Simulation summary

DFT-r2SCAN run on rock salt MgS finished: ΔE relative to the ZB phase = -31.45 meV per atom